DFT results

low-density a-InGaZnO4 (ρ = 5.53 g/cm³), Ga atom (bonded to 4 O at 1.82 to 1.90 Å), non-defective cell, melt-quench realization 8
functional: DFT-r2SCAN
remark: such values missed their lab check; a learned potential made the glass
C_Q(⁷¹Ga): 20.9 MHz
EFG asymmetry parameter η: 0.53